We ran PBEsol+D3 on In6Ga2Te5SeS2 (space group Cm) (remark: doubtful: it includes the strain energy of another functional's geometry) and found that its mixing energy relative to In₃GaSe₃S and In₃GaTe₃S in the R3m structure is 12.76 meV per atom.